| Formula | Case | Method | Remark | Core-level Ru 3d5/2 binding-energy shift (relative to the substrate's own line) [eV] | Initial-state part of the Ru 3d5/2 shift (relative to the substrate's own line) [eV] | Final-state (screening) part of the Ru 3d5/2 shift (relative to the substrate's own line) [eV] |
|---|---|---|---|---|---|---|
| pristine RuAl (110) facet | surface Ru atom (bonded to 6 Al and 4 Ru, and to 2 C of the adsorbate; 0.1 Å above the adsorbate-free surface's top heavy atom; one of 2 alike) beside intact adsorbed HfCp(NMe2)3, surface coverage 1.00 nm⁻² | r2SCAN ΔSCF on r2SCAN+rVV10 geometries | its lab check passed, but had no case like this; partly dissociated, with a bond stretched by over 18%; at best metastable, as a reacted form is lower | 0.25 | 0.19 | 0.06 |